Simulation summary

Formula; Case; Method; Remark; Removal energy (at the easiest site found, with any ligands taken from the surface) [eV]
aluminum (111) surface, bare before adsorption, with 7.3 × 10¹⁴ O atoms/cm² adsorbed; removal of one surface atom as AlO(g), surface unit cell of 0.83 nm²; RPBE//r2SCAN+rVV10; "not checked against measurements; an upper bound"; 5.51